DFT results

a ligand-exchange intermediate for CoCl2(g) + AlH(CH3)2(g) → CoHCl(g) + Al(CH3)2Cl(g) (quartet, with both the old and the new bonds) was studied in ωB97X-D3(BJ), where its scissile Co–Cl bond distance equals 2.29 angstrom, its Mayer bond order of the reaction's scissile Co–Cl bond equals 0.62, its scissile Al–H bond distance equals 1.75 angstrom, its Mayer bond order of the reaction's scissile Al–H bond equals 0.44, its cobalt–hydrogen distance for the bond that the reaction forms equals 1.68 angstrom and its Co–H Mayer BO (bond made in the reaction) equals 0.53.